First-principles data

beta-Ga2O3 (space group C2/m), Zn on Ga's site next to interstitial Li, charge +2, spin 1, on the Ga site with 4 O at a mean 1.84 Å, about Cs symmetry, nucleus: Ga with 4 O at 1.82 to 1.86 Å, 3.25 Å from the atom with the most spin, mean of 2 alike by HSE06 hybrid DFT → nuclear quadrupole coupling constant (NQCC) of gallium-69 18.3 MHz, electric field gradient asymmetry parameter 0.88, atomic spin population (Voronoi partitioning) -0.002 electrons, s-orbital spin population in the atom's PAW sphere -0.001 electrons, p-orbital spin population in the atom's PAW sphere -0.002 electrons, d contribution to the site's PAW-sphere spin magnetisation 0.001 electrons
gallium nitride, pair made of Ge on the Ga site and the N self-interstitial (Ge<sub>Ga</sub>–N<sub>i</sub>), charge +1, spin 1/2, about C1 symmetry, nucleus: Ga with 4 N at 1.90 to 1.93 Å, 1.9 Å from the atom with the most spin by HSE06 hybrid DFT → nuclear quadrupole coupling constant (NQCC) of gallium-69 23.7 MHz, electric field gradient asymmetry parameter 0.30, atomic spin population (Voronoi partitioning) 0.009 electrons, p-orbital spin population in the atom's PAW sphere 0.006 electrons, d contribution to the site's PAW-sphere spin magnetisation 0.008 electrons